Within B2GP-PLYP-D3(BJ)//ωB97X-D3(BJ), gaseous NiF⁻ (triplet, anion of: nickel monofluoride) (remark: the singlet is spin-contaminated, so the true gap is probably about twice this; a ground state's spin is unsure) is found to have an electronic energy of the singlet relative to the triplet of -0.20 eV.
gaseous Mo(NtBu)F⁻ (triplet, anion of: (tert-butylimido)fluoromolybdenum) was studied in r2SCAN-D4//ωB97X-D3(BJ) (remark: the singlet is spin-contaminated, so the true gap is probably about twice this), where its electronic energy of the singlet relative to the triplet equals 0.05 eV.
gaseous RhO⁺ (triplet, cation of: rhodium monoxide) was studied in B2GP-PLYP-D3(BJ)//ωB97X-D3(BJ) (remark: the singlet is spin-contaminated, so the true gap is probably about twice this), where its electronic energy of the singlet relative to the triplet equals 0.35 eV.
Within PBE0-D3(BJ)//ωB97X-D3(BJ), gaseous Mo(CO)(PMe3) (name: carbonyl(trimethylphosphine)molybdenum) (remark: the singlet is spin-contaminated, so the true gap is probably about twice this) is found to have an electronic energy of the singlet relative to the triplet of 0.28 eV.
gaseous WCl5(PMe3)⁻ (triplet, anion of: pentachloro(trimethylphosphine)tungsten) was studied in PBE0-D3(BJ)//ωB97X-D3(BJ) (remark: the singlet is spin-contaminated, so the true gap is probably about twice this), where its electronic energy of the singlet relative to the triplet equals 0.31 eV.
gaseous Rh(NH3)⁻ (triplet, anion of: amminerhodium) was studied in ωB97M-V//ωB97X-D3(BJ) (remark: the singlet is spin-contaminated, so the true gap is probably about twice this; more diffuse functions might bind the anion more; the ion is at best metastable), where its electronic energy of the singlet relative to the triplet equals 0.29 eV.
Within PBE0-D3(BJ)//ωB97X-D3(BJ), gaseous MoBr2(CO)4 (name: dibromotetracarbonylmolybdenum) (remark: the singlet is spin-contaminated, so the true gap is probably about twice this) is found to have an electronic energy of the singlet relative to the triplet of 0.22 eV.
Within ωB97M-V//ωB97X-D3(BJ), gaseous NbFCl⁻ (triplet, anion of: chlorofluoroniobium) (remark: the singlet is spin-contaminated, so the true gap is probably about twice this; a ground state's spin is unsure) is found to have an electronic energy of the singlet relative to the triplet of 0.38 eV.
Within PBE0-D3(BJ)//ωB97X-D3(BJ), gaseous Ni(acac)⁻ (triplet, anion of: (acetylacetonato)nickel) (remark: the singlet is spin-contaminated, so the true gap is probably about twice this) is found to have an electronic energy of the singlet relative to the triplet of 0.18 eV.
gaseous HfCl⁻ (triplet, anion of: hafnium monochloride) was studied in PBE0-D3(BJ)//ωB97X-D3(BJ) (remark: the singlet is spin-contaminated, so the true gap is probably about twice this), where its electronic energy of the singlet relative to the triplet equals 0.19 eV.
gaseous Mo(NtBu)(NH2)⁻ (triplet, anion of: amido(tert-butylimido)molybdenum) was studied in ωB97M-V//ωB97X-D3(BJ) (remark: the singlet is spin-contaminated, so the true gap is probably about twice this), where its electronic energy of the singlet relative to the triplet equals 0.41 eV.
gaseous InO⁺ (triplet, in loosely held pieces, cation of: indium monoxide) was studied in r2SCAN-D4//ωB97X-D3(BJ) (remark: the singlet is spin-contaminated, so the true gap is probably about twice this), where its electronic energy of the singlet relative to the triplet equals 0.18 eV.
Within r2SCAN-D4//ωB97X-D3(BJ), gaseous SO (name: sulfur monoxide) (remark: the singlet is spin-contaminated, so the true gap is probably about twice this) is found to have an electronic energy of the singlet relative to the triplet of 0.36 eV.
Within r2SCAN-D4//ωB97X-D3(BJ), gaseous WF3⁻ (triplet, anion of: tungsten trifluoride) (remark: the singlet is spin-contaminated, so the true gap is probably about twice this) is found to have an electronic energy of the singlet relative to the triplet of 0.27 eV.
gaseous RhF2(OH) (name: difluoro(hydroxo)rhodium) was studied in PBE0-D3(BJ)//ωB97X-D3(BJ), where its electronic energy of the singlet relative to the triplet equals 0.33 eV.
gaseous Ti(OMe)⁻ (triplet, anion of: methoxotitanium) was studied in r2SCAN-D4//ωB97X-D3(BJ) (remark: the singlet is spin-contaminated, so the true gap is probably about twice this), where its electronic energy of the singlet relative to the triplet equals 0.38 eV.